Simulation summary

Calculations on Zn2Ti3O8 (Pmn2_1) with DFT-r2SCAN yield a density of 4.80 g cm⁻³ and a cohesive energy per atom of 5.83 eV per atom. When ZnTi1.5O4 (alloy, spinel, Fd-3m) is measured, the density is 4.52 g/cm³ (X-ray density). With DFT-r2SCAN, we obtain for Pr2ScNbO7 (Imma) a density of 5.91 g cm⁻³ and an energy above the convex hull of competing phases of 31 meV atom⁻¹. With DFT-r2SCAN, we obtain for Y7Zr8N16 (R-3m) a density of 6.39 g cm⁻³, an energy above the convex hull of competing phases of 50 meV atom⁻¹, a cohesive energy per atom of 6.77 eV per atom and a density of states at the Fermi energy of 0.18 per eV per atom. Calculations on CsLi2Au4 (P4/mmm) with DFT-r2SCAN yield a density of 10.08 g cm⁻³, a cohesive energy per atom of 2.90 eV per atom and a density of states at the Fermi energy of 0.221 per eV per atom.